* Y2AgP2O in C2/m: HSE06 hybrid DFT (remark: doubtful: it includes the strain energy of another functional's geometry) formation enthalpy -1.79 eV/atom